clean anatase-TiO2(101) slab, surface Ti atom (bonded to 5 O, and to O of the adsorbate; 0.7 Å below the adsorbate-free surface's top heavy atom) beside intact adsorbed H2O2, adsorbed at a surface density of 0.86 × 10¹⁴ per cm² by r²SCAN+rVV10 -> shortest bond length Ti-O 1.82 Å, longest bond length Ti-O 2.08 Å, bond length Ti-O (to the adsorbate) 2.25 Å